First-principles data

Task: estimate the r²SCAN result for tetragonal ScSi2 (I4_1/amd).
Answer: C_abs/V of a small sphere in water (400–700 nm) 14 μm²/μm³ and C_abs/V of a small sphere in water (700–1350 nm) 6.4 μm²/μm³

Task: estimate the r²SCAN result for rhombohedral CaSc3Pd8 (R3m).
Answer: spectral reflectance R(λ) at 450 nm 58 %, spectral reflectance R(λ) at 550 nm 60 %, spectral reflectance R(λ) at 633 nm 59 % and spectral reflectance R(λ) at 650 nm 59 %

Q: What does r²SCAN give for orthorhombic SrMg2Ag3 (Cmcm)?
A: The mean net atomic charge of Sr from Bader analysis is 1.41 e, the mean net atomic charge of Mg from Bader analysis is 1.39 e and the mean net atomic charge of Ag from Bader analysis is -1.40 e.

Q: What does r2SCAN shifted to the HSE06 gap give for rhombohedral InHf2(PO4)3 (R-3c)?
A: The no(589 nm) is 1.77 and the RI at 589 nm (along c) is 1.80.